monoclinic MoVTiSi₆ in P2, monoclinic / PBE / cell volume per atom 13.5 Å^3/atom
RhCo11 in Pmm2, +4.5% biaxial strain in the (100) plane / MACE-MPA-0 (machine-learned potential) / cell volume per atom 12.0 Å^3/atom
rock-salt HfC in Fm-3m, +1% biaxial strain in the (110) plane / PBEsol / cell volume per atom 12.4 Å^3/atom
tetragonal ordered Ba₀.₅Sr₀.₅Hf₀.₅Ti₀.₅O₃ in P4₂/mmc, tetragonal / PBE / cell volume per atom 13.6 Å^3/atom